First-principles data

According to GGA-PBE, monoclinic CGeSi2 (Cm, #8) has a volume of 14.9 Å³ per atom.